DFT results

film of Hf3Si2 on GaP(100) by r²SCAN with HSE06 band edges (remark: this method failed a lab check: a barrier's change between two contacts on one III–V crystal; this method failed a lab check: a barrier's change between two nitrides or other such compounds on Si or Ge) => φBn 1.19 eV, φBp 1.04 eV
Fm-3m Au(110) on P3221 SiO2(01-11) by r²SCAN+rVV10 with HSE06 band edges (remark: this method failed a lab check: a barrier's change between two metals on one substrate) => φBn 4.31 eV, φBp 3.56 eV; vs expt.: Au on SiO2 (amorphous): Schottky barrier for electrons = 4.1 eV (film, metal Fermi level to SiO2 conduction band edge)